With rev-vdW-DF2, we obtain for the elementary step Si2Cl6* → SiCl2SiCl3* + Cl* on the Cp-precovered (3.4 per nm²) Si-terminated CoSi2(111) surface (A = 1.49 nm²) (remark: the surface itself rearranges; the search may have missed a lower arrangement of the layer; the barrier may be too low, as DFT didn't follow the whole path) a Si-Cl bond length in the transition state (breaking bond) of 2.80 Å, an absolute value of the transition-state imaginary frequency, frozen slab of 73 cm^-1, a total net Bader charge of the adsorbed species in the TS geometry of -0.78 e and a zero-point energy correction to the forward activation energy of -0.05 eV. Calculations on the reaction SiH3Cl* → SiH3* + Cl* on Ni/Si-terminated NiSi(111) precovered with 1.7 CH2CHCH2 per nm² (1.16 nm² cell) with rev-vdW-DF2 yield a Si-Cl bond length in the transition state (breaking bond) of 2.38 Å, an absolute value of the transition-state imaginary frequency, frozen slab of 61 cm^-1, a total net Bader charge of the adsorbed species in the TS geometry of -0.30 e and a zero-point energy correction to the forward activation energy of -0.02 eV.